Computed values

crystal & symmetry & case & theory & remark & surface formation energy [J m⁻²] \\
\hline
orthorhombic AgSrBaSi & Pmmn, no. 59 & (001) surface plane & PBE & - & 0.2 \\
tetragonal PtThSi & I4$_{1}$md, no. 109 & (101) surface plane & r²SCAN+rVV10 & - & 1.9 \\
SrLa3AlTe3 & Pm-3m & (100) surface & r²SCAN+rVV10 & - & 0.6 \\
orthorhombic InSr$_{2}$N & Pmma, no. 51 & (100) surface plane & r²SCAN+rVV10 & - & 0.6 \\
tetragonal RhLaP & I4$_{1}$md, no. 109 & (110) surface plane & r²SCAN+rVV10 & - & 1.4 \\
rhombohedral Bi$_{3}$DyO$_{6}$ & R$\bar{3}$, no. 148 & (14$\bar{5}$0) surface plane & r2SCAN & - & 0.4 \\
hexagonal Pt$_{3}$Er$_{5}$ & P6$_{3}$/mcm, no. 193 & (11$\bar{2}$2) surface plane & r2SCAN & - & 1.1 \\
tetragonal TaCsN$_{2}$ & I$\bar{4}$2d, no. 122 & (100) surface plane & r²SCAN+rVV10 & - & 1.8 \\
hexagonal CePH & P6$_{3}$/mmc, no. 194 & (10$\bar{1}$1) surface plane & r²SCAN+rVV10 & - & 1.4 \\
L10 ZnPt & - & (101) surface plane & PBE & - & 1.3 \\
NiBe & Pm-3m & (210) surface, no spin & PBE & - & 2.5 \\
ThRh & Pm-3m & (210) surface & r²SCAN+rVV10 & perhaps lowered by a distortion & 1.3 \\
cubic ScLa$_{3}$ & Pm$\bar{3}$m, no. 221 & (111) surface plane & PBE & - & 0.8 \\
WB2P4 & P63mc & (10-10) surface & r2SCAN & - & 2.1 \\
trigonal In$_{3}$Pt$_{2}$ & P$\bar{3}$m1, no. 164 & (01$\bar{1}$1) surface plane & PBE & - & 0.7 \\
rhombohedral Pt$_{3}$Hf & R$\bar{3}$m, no. 166 & (10$\bar{1}$1) surface plane & r2SCAN & - & 2.2 \\
tetragonal Zr$_{2}$BaS$_{4}$ & I4/mmm, no. 139 & (001) surface plane & r²SCAN+rVV10 & - & 0.5 \\
Ba2CaPd2 & R-3 & (0001) surface & r2SCAN & - & 0.5 \\
Be4GaAsTe4 & Imm2 & (010) surface, another cut & r²SCAN+rVV10 & - & 0.6 \\
orthorhombic Pd$_{5}$Mg$_{3}$ & Pbam, no. 55 & (041) surface plane & r2SCAN & - & 1.3 \\
monoclinic CuCs$_{2}$HS$_{2}$ & P2$_{1}$/m, no. 11 & (001) surface plane, same orientation, cut at a different position & r²SCAN+rVV10 & - & 0.2 \\
cubic Cd$_{3}$AgTe$_{4}$ & P$\bar{4}$3m, no. 215 & (210) surface plane & PBE & - & 0.2 \\
cubic Ru$_{2}$ThY & Pm$\bar{3}$m, no. 221 & (110) surface plane & r²SCAN+rVV10 & - & 1.6 \\
cubic Cu$_{4}$MgY & F$\bar{4}$3m, no. 216 & (111) surface plane & r2SCAN & - & 1.5 \\
LaMgSi & Pnma & (001) surface & r2SCAN & - & 0.9 \\
tetragonal Ni$_{2}$LaSi$_{2}$ & I4/mmm, no. 139 & (103) surface plane, non-spin-polarized & r²SCAN+rVV10 & - & 1.5 \\
CeZrRe4 & P-3m1 & (0001) surface, another cut & PBE & - & 2.0 \\
B2 CuPd & - & (210) surface plane & r2SCAN & - & 1.8 \\
tetragonal Pt$_{2}$AcSi$_{2}$ & P4/nmm, no. 129 & (113) surface plane & r2SCAN & - & 1.2 \\
PtS-type PtO & - & (101) surface plane & r²SCAN+rVV10 & - & 1.4 \\
monoclinic TiPt$_{2}$MgO$_{4}$ & C2/m, no. 12 & (111) surface plane & r2SCAN & - & 0.9 \\
orthorhombic RhOs$_{2}$YB$_{2}$ & Cmmm, no. 65 & (110) surface plane & r2SCAN & - & 2.5 \\